Computed values

[HSE06] Sr₂ZrO₃F₂ in P4/nmm, No. 129: calculated band gap Eg = 5.2 eV
[PBEsol] Rb2Mg2AsSb in P4mm: calculated band gap Eg = 1.0 eV
[GW (G0W0@HSE06)] zinc-blende AlAs in F-43m: calculated band gap Eg = 2.3 eV; vs expt.: band gap = 2.17 eV (298 K)
[LDA] TiNb₃C₂P₂ in P3m1, No. 156: calculated band gap Eg = 0.0 eV